Calculated properties

According to ωB97X-D3(BJ), gaseous Co(EtCp)F (name: (ethylcyclopentadienyl)fluorocobalt) has a minimum Co–C distance between central atom and ligand of 2.168 Å, a max. central atom-ligand distance d(Co-C) of 2.272 Å, a r(Co-F) of 1.789 Å and a EtCp-Co-F angle of 159 degrees. According to ωB97X-D3(BJ), gaseous CoCp(C4H6)⁺ (doublet, cation of: (butadiene)(cyclopentadienyl)cobalt) has a minimum Co–C distance between central atom and ligand of 2.042 Å, a max. central atom-ligand distance d(Co-C) of 2.128 Å and a C4H6-Co-Cp angle of 162 degrees.